DFT results

formula; symmetry; method; result
EuMgRuH6; F-43m; r2SCAN; "field gradient Vzz (Eu) 0.00 ×10²¹ V/m²; field gradient Vzz (Mg) 0.00 ×10²¹ V/m²; field gradient Vzz (Ru) 0.00 ×10²¹ V/m²; field gradient Vzz (H) 0.85 ×10²¹ V/m²; field gradient's asymmetry (H) 0.31; quadrupole coupling size (H) 0.059 MHz"
SiO2; C2/m; r2SCAN; "mean Bader charge (Si) 3.37 e; mean Bader charge (O) -1.68 e"
Y2Cu4Ga3Al; P-4m2; r2SCAN; "plasma frequency 5.89 eV; rms Fermi velocity 7.17 ×10⁵ m/s; resistivity times mean free path 10.7 ×10⁻¹⁶ Ω m²; lowest plasma frequency 5.72 eV; highest plasma frequency 5.97 eV; resistivity times mean free path along best axis 9.93 ×10⁻¹⁶ Ω m²"
Mn2FrO4; P-1, triclinic; r²SCAN+U; "energy above hull 112 meV/atom; density 5.89 g/cm³; formation energy with spin-orbit coupling -1.819 eV/atom"
Sn4SbAsSe2; P2/m, monoclinic; r²SCAN+rVV10; "states at the Fermi level per eV per atom of its element (Sn 5s) 0.25; states at the Fermi level per eV per atom of its element (Sn 5p) 0.25; states at the Fermi level per eV per atom of its element (Sb 5s) 0.019; states at the Fermi level per eV per atom of its element (Sb 5p) 0.71; states at the Fermi level per eV per atom of its element (As 4s) 0.024; states at the Fermi level per eV per atom of its element (As 4p) 0.51"
C9H8N2O2S; P2_1, monoclinic; r²SCAN+rVV10; "energy above hull 295 meV/atom; cohesive energy 4.95 eV/atom; density 1.57 g/cm³"
GaIn2Ag4; P3m1, trigonal; r2SCAN; "mean Bader charge (Ag) -0.14 e; mean Bader charge (In) 0.18 e; mean Bader charge (Ga) 0.20 e"
PdBiSbO6; P-31c, trigonal; r2SCAN; "electrons per atom (filled shells, Bi 6s) 1.8; band centre from the valence band top (filled shells, Bi 6s) -8.30 eV; electrons per atom (filled shells, Bi 6p) 1.2; band centre from the valence band top (filled shells, Bi 6p) -4.21 eV; electrons per atom (filled shells, Pd 4d) 7.9; band centre from the valence band top (filled shells, Pd 4d) -3.84 eV"